Simulation summary

Crystal	Symmetry	Theory	Result
Zr2VS4	C2/m	r²SCAN	Vzz at the Zr nucleus -4.81 ×10²¹ V/m²; EFG asymmetry parameter η at the Zr site 0.05; magnitude of CQ(Zr) 20.5 MHz; maximum zirconium nuclear quadrupole resonance (NQR) frequency 6.14 MHz; Vzz at the V nucleus -1.61 ×10²¹ V/m²; EFG asymmetry parameter η at the V site 0.89
orthorhombic Ba2InCrTe5	Cmc21, no. 36	r2SCAN+rVV10	Vzz at the In nucleus -8.57 ×10²¹ V/m²; EFG asymmetry parameter η at the In site 0.95; magnitude of CQ(In) 160 MHz; maximum indium nuclear quadrupole resonance (NQR) frequency 24.6 MHz; Vzz at the Cr nucleus -0.60 ×10²¹ V/m²; EFG asymmetry parameter η at the Cr site 0.72
monoclinic Na2ZrTe2Se	C2/m, no. 12	r2SCAN+rVV10	Vzz at the Se nucleus 1.88 ×10²¹ V/m²; EFG asymmetry parameter η at the Se site 0.90
ZrSnO3	R-3	r2SCAN+rVV10	Vzz at the Zr nucleus 6.13 ×10²¹ V/m²; EFG asymmetry parameter η at the Zr site 0.00; magnitude of CQ(Zr) 26.1 MHz; maximum zirconium nuclear quadrupole resonance (NQR) frequency 7.83 MHz; Vzz at the Sn nucleus -18.3 ×10²¹ V/m²; EFG asymmetry parameter η at the Sn site 0.00